DFT results

(1 0 0) MnCo₂Al₃ surface (P4/mmm), terminated by a half layer of MnCo₂ over 3 Al | r2SCAN | moment within spheres of topmost atoms (Mn): 4.11 μB | moment within spheres of topmost atoms (Co): 1.49 μB
Ba2YbSbO6 (Fm-3m), (110) surface, ending in 2 O over Ba2YbSbO2 | r2SCAN | moment within spheres of topmost atoms (Yb): 0.83 μB
RbNa2NiO2 (I4/mmm), (100) surface, ending in RbNa2NiO2 over RbNa2NiO2 | r2SCAN | moment within spheres of topmost atoms (Ni): 0.84 μB
(2 0 1) Ni₂FeO₂(BO₃) ludwigite surface, terminated by a half layer of Ni over 5 O | r2SCAN+U | moment within spheres of topmost atoms (Ni): 1.52 μB | moment within spheres of topmost atoms (Fe): 3.79 μB
NiFe5O8 (R-3m), (10-11) surface, ending in half a plane of Fe over Fe and 4 O | r2SCAN | moment within spheres of topmost atoms (Fe): 3.11 μB | moment within spheres of topmost atoms (Ni): 1.58 μB
(0 0 1) CoO₂ surface (C2/m), terminated by O over Co | r2SCAN+U+rVV10 | moment within spheres of topmost atoms (Co): 1.04 μB
Fe3O4 (Imma), (101) surface, ending in half a plane of Fe over Fe and 4 O | r2SCAN | moment within spheres of topmost atoms (Fe): 3.12 μB
(101̄0) Mn₂TiO₆ surface (P3̄1m), terminated by a half layer of MnO₂ over a half layer of MnO₂ and TiO₂ | r2SCAN+U | moment within spheres of topmost atoms (Mn): 2.38 μB
(1 0 1) Ba₂MnTaO₆ surface (I4/mmm), terminated by a half layer of Mn over BaO₂ | r2SCAN+U | moment within spheres of topmost atoms (Mn): 2.96 μB
(011̄2) LaFeN₂ surface (P3₁21), terminated by N over N and FeN | r2SCAN | moment within spheres of topmost atoms (Fe): 1.83 μB
Fe7(PO4)6 (P-1), (01-1) surface, ending in O (out of FeO) over half a plane of O, Fe (out of FeO) and PO2 | r2SCAN+U | moment within spheres of topmost atoms (Fe): 3.38 μB
(112̄0) Ba₃SrIrO₆ surface (R3̄c), terminated by 2 Ba over 2 O | r2SCAN | moment within spheres of topmost atoms (Ir): 0.45 μB